We ran r2SCAN on PbGe₂Te₃ (space group Cm, No. 8) (+2% biaxial strain in the (001) plane) and found that its longest Te bond length in the first coordination shell is 3.701 Å and its out-of-plane strain normal to (001) is -1.661 %.

When LaTe₂ (space group C2/m, No. 12) (+1.5% uniaxial strain along [100]) is calculated with r2SCAN, the longest Te bond length in the first coordination shell is 3.360 Å.

We ran HSE06 on Pb2Cd2S3Te (space group Cm) (+1.6% uniaxial strain along [010]) and found that its longest Te bond length in the first coordination shell is 3.451 Å and its ⟨ε⊥⟩ is -0.643 %.

When Sc₂Te₃ (space group C2/c, No. 15) (at 6 GPa) is calculated with r2SCAN, the longest Te bond length in the first coordination shell is 2.865 Å and the relative change in volume ΔV/V0 is -10.80 %.

We ran PBEsol on AuGeTe₄ (space group C2/m, No. 12) (-2.4% biaxial strain in the (010) plane) and found that its longest Te bond length in the first coordination shell is 3.222 Å and its out-of-plane strain normal to (010) is 2.619 %.

We ran HSE06 on Cd₃ZnTe₄ (space group Amm2, No. 38) (-1.5% uniaxial strain along [100]) and found that its longest Te bond length in the first coordination shell is 2.853 Å and its ⟨ε⊥⟩ is 0.462 %.

We ran r2SCAN+D3(BJ) on Sb₄Se₄TeS (space group P2/m, No. 10) (-1% biaxial strain in the (001) plane) and found that its longest Te bond length in the first coordination shell is 3.095 Å and its out-of-plane strain normal to (001) is 1.008 %.

We ran r2SCAN+rVV10 on Sn2PbGeSe2Te2 (space group Pm) (-0.8% biaxial strain in the (001) plane) and found that its longest Te bond length in the first coordination shell is 3.659 Å and its out-of-plane strain normal to (001) is 0.304 %.

When Ga2STe2 (space group Imm2) (at 6 GPa) is calculated with r2SCAN, the longest Te bond length in the first coordination shell is 2.607 Å and the relative change in volume ΔV/V0 is -14.20 %.

When CdZnTe₂ (space group Pmm2, No. 25) (+1% biaxial strain in the (001) plane) is calculated with HSE06, the longest Te bond length in the first coordination shell is 2.830 Å and the out-of-plane strain normal to (001) is -1.178 %.

We ran r2SCAN on Ag₂CdGeSe₂Te₂ (space group C2, No. 5) (+0.5% uniaxial strain along [010]) and found that its longest Te bond length in the first coordination shell is 2.859 Å and its ⟨ε⊥⟩ is -0.206 %.

When Cd₄Hg₂S₃TeSe₂ (space group Cm, No. 8) (-1.2% biaxial strain in the (001) plane) is calculated with r2SCAN, the longest Te bond length in the first coordination shell is 2.805 Å and the out-of-plane strain normal to (001) is 1.068 %.

We ran r2SCAN on MgHg₃SSe₂Te (space group Cm, No. 8) (-2.4% biaxial strain in the (100) plane) and found that its longest Te bond length in the first coordination shell is 2.806 Å and its out-of-plane strain normal to (100) is 2.159 %.

When Ca₂Y₂AgAuTe₆ (space group Amm2, No. 38) (+1% biaxial strain in the (001) plane) is calculated with r2SCAN, the longest Te bond length in the first coordination shell is 3.317 Å and the out-of-plane strain normal to (001) is -0.820 %.

We ran r2SCAN on MgCdSTe (space group Pmm2) (-1.5% biaxial strain in the (001) plane) and found that its longest Te bond length in the first coordination shell is 2.785 Å and its out-of-plane strain normal to (001) is 2.183 %.

We ran r2SCAN+rVV10 on PtTe5 (space group Cmmm) (at 1.5 GPa) and found that its longest Te bond length in the first coordination shell is 3.339 Å and its relative change in volume ΔV/V0 is -4.271 %.

We ran r2SCAN+D3(BJ) on Ga₄TeSeS₂ (space group Cm, No. 8) (+2% biaxial strain in the (100) plane) and found that its longest Te bond length in the first coordination shell is 2.641 Å and its out-of-plane strain normal to (100) is -1.211 %.

We ran r2SCAN on BaSr₂CaTe₄ (space group P2/m, No. 10) (+1% biaxial strain in the (100) plane) and found that its longest Te bond length in the first coordination shell is 3.438 Å and its out-of-plane strain normal to (100) is -0.883 %.

When KAlSeTe (space group I212121) (+2.4% uniaxial strain along [010]) is calculated with r2SCAN, the longest Te bond length in the first coordination shell is 2.634 Å and the ⟨ε⊥⟩ is -0.948 %.

When Ca₄SeTe₃ (space group Cmmm, No. 65) (-1.5% uniaxial strain along [010]) is calculated with r2SCAN, the longest Te bond length in the first coordination shell is 3.210 Å and the ⟨ε⊥⟩ is 0.222 %.

We ran r2SCAN on HgSc₂Se₂Te₂ (space group C2, No. 5) (+3% biaxial strain in the (001) plane) and found that its longest Te bond length in the first coordination shell is 2.830 Å and its out-of-plane strain normal to (001) is -2.292 %.

We ran r2SCAN+D3(BJ) on TiPt2Se5Te (space group Cm) (at 1.5 GPa) and found that its longest Te bond length in the first coordination shell is 2.875 Å and its relative change in volume ΔV/V0 is -4.035 %.

We ran r2SCAN on marcasite FeTe₂ (space group Pnnm, No. 58) and found that its longest Te bond length in the first coordination shell is 2.565 Å.

When BeZn₃Se₂Te₂ (space group Pmm2, No. 25) (at 4.5 GPa) is calculated with r2SCAN, the longest Te bond length in the first coordination shell is 2.554 Å and the relative change in volume ΔV/V0 is -6.367 %.

When Rb2Li2TeSe (space group Imma) (+1% uniaxial strain along [001]) is calculated with r2SCAN, the longest Te bond length in the first coordination shell is 2.897 Å and the ⟨ε⊥⟩ is -0.247 %.

When PdTeO₃ (space group P2₁/m, No. 11) (+0.5% biaxial strain in the (001) plane) is calculated with r2SCAN+rVV10, the longest Te bond length in the first coordination shell is 1.961 Å and the out-of-plane strain normal to (001) is -0.419 %.

When BaAu₂SiTe₃Se (space group P1, No. 1) is calculated with HSE06, the longest Te bond length in the first coordination shell is 2.606 Å.

We ran r2SCAN on Ag2CdGeSe3Te (space group Cm) (-0.8% biaxial strain in the (010) plane) and found that its longest Te bond length in the first coordination shell is 2.823 Å and its out-of-plane strain normal to (010) is 0.839 %.

When SnGeSeTe (space group P2₁/m, No. 11) (-1% uniaxial strain along [010]) is calculated with r2SCAN+rVV10, the longest Te bond length in the first coordination shell is 2.911 Å and the ⟨ε⊥⟩ is 0.444 %.

We ran r2SCAN+D3(BJ) on InGaTe₃ (space group Cmc2₁, No. 36) (+1.5% uniaxial strain along [100]) and found that its longest Te bond length in the first coordination shell is 3.042 Å and its ⟨ε⊥⟩ is -0.521 %.

When BeZnSeTe (space group Pmm2) (+2.4% uniaxial strain along [001]) is calculated with r2SCAN, the longest Te bond length in the first coordination shell is 2.606 Å and the ⟨ε⊥⟩ is -0.766 %.

When BeZn₄SeTe₄ (space group Imm2, No. 44) (-1.5% biaxial strain in the (001) plane) is calculated with r2SCAN, the longest Te bond length in the first coordination shell is 2.630 Å and the out-of-plane strain normal to (001) is 1.555 %.